We ran r2SCAN+rVV10 on the antipolar Pbca phase of ZrO2 with La substituted on 6.25% of the cation sites and 1.56% of the O sites vacant for charge compensation (clamped to the polar phase's (001) plane at +1% biaxial strain, in its own lowest orientation, one quasi-random Zr30La2O63 cell) and found that its average QTAIM atomic charge of La is 2.14 e, its average QTAIM atomic charge of Zr is 2.68 e and its average QTAIM atomic charge of O is -1.35 e.
When HfO2:La (Pca2₁, 12.5% cation-site substitution, 3.12% of O sites vacant for charge balance) (clamped to the polar phase's (001) plane at -2% biaxial strain, in its own lowest orientation, one quasi-random Hf28La4O62 cell) is calculated with r2SCAN+rVV10, the average QTAIM atomic charge of La is 2.15 e, the average QTAIM atomic charge of Hf is 2.71 e and the average QTAIM atomic charge of O is -1.36 e.
We ran r2SCAN+rVV10 on the antipolar Pbca phase of HfO2 with La substituted on 6.25% of the cation sites and 1.56% of the O sites vacant for charge compensation (clamped to the polar phase's (111) plane at 0% biaxial strain, in its own lowest orientation, one quasi-random Hf30La2O63 cell) and found that its average QTAIM atomic charge of La is 2.13 e, its average QTAIM atomic charge of Hf is 2.73 e and its average QTAIM atomic charge of O is -1.36 e.
When tetragonal (P42/nmc) ZrO2 co-doped with 12.5 at.% La and 6.25 at.% W (cation basis) (stress-free, one quasi-random Zr26La4W2O64 cell) is calculated with r2SCAN+rVV10 (remark: the tetragonal cell is distorted, and is tetragonal only on average), the average QTAIM atomic charge of La is 2.16 e, the average QTAIM atomic charge of Zr is 2.69 e, the average QTAIM atomic charge of W is 3.13 e and the average QTAIM atomic charge of O is -1.32 e.